{"compound": "Ti3Mo2Pt", "space_group": "P4/mmm, No. 123", "system": "at 6 GPa", "method": "HISS", "remark": "without LO-TO splitting", "top zone-centre optical mode [1/cm]": 324}